Simulation summary

| compound | system | method | remark | ΔE_removal at the most favorable site found, with any ligands drawn from the surface [eV] |
|---|---|---|---|---|
| initially bare a-Al2O3 with 5.4 HF adsorbed per nm² | removal of one surface atom as AlF3(g), 1.11 nm² cell | r2SCAN+rVV10 | not checked against measurements; a rebuilt layer, which a real surface needn't reach; an upper bound; one patch of a glass that a learned potential made; the slab may be too thin | 5.78 |
| 4H-SiC(0001), with one H on each top Si atom, after adsorbing 6.1 HF per nm² | removal of one surface atom as CF4(g), 0.98 nm² cell | HSE06//r2SCAN+rVV10 | not checked against measurements; a rebuilt layer, which a real surface needn't reach; an upper bound; on the hexagonally stacked one of this polytype's two terraces | 9.31 |
| Si0.5Ge0.5(100)(2×1) with one H per dimer atom, after H-to-F exchange of 6.5 H/nm² | removal of one surface atom as SiF3(g), 1.23 nm² cell | rev-vdW-DF2//r2SCAN+rVV10 | not checked against measurements; a rebuilt layer, which a real surface needn't reach; an upper bound; one random arrangement of the alloy | 2.82 |
| initially unpassivated InP(110) with chlorine adsorbed to an areal density of 10.9 atoms/nm² | removal of one surface atom as PCl3(g), 1.47 nm² cell | r2SCAN+rVV10 | not checked against measurements; a rebuilt layer, which a real surface needn't reach; an upper bound | 2.42 |
| initially bare Si(100), with buckled dimers (p(2×2)), after adsorbing 8.5 Br per nm² | removal of one surface atom as SiBr4(g), 1.18 nm² cell | HSE06//r2SCAN+rVV10 | not checked against measurements; a rebuilt layer, which a real surface needn't reach; an upper bound | 1.09 |
| rearranged OH-terminated amorphous InGaZnO4 after adsorption of 3.4 HF/nm² | removal of one surface atom as ZnF2(g), 1.16 nm² cell | RPBE//r2SCAN+rVV10 | not checked against measurements; a rebuilt layer, which a real surface needn't reach; an upper bound; one patch of a glass that a learned potential made | 1.89 |
| S-covered Ni(111) at a coverage of 4.8 S atoms/nm², starting from the clean surface | removal of one surface atom as Ni(g), 0.62 nm² cell | rev-vdW-DF2//r2SCAN+rVV10 | not checked against measurements; an upper bound; its electronic state is in doubt | 5.88 |
| initially bare GaAs(110), after adsorbing 8.9 HF per nm² | removal of one surface atom as GaF3(g), 1.35 nm² cell | r2SCAN+rVV10 | not checked against measurements; an upper bound | 4.12 |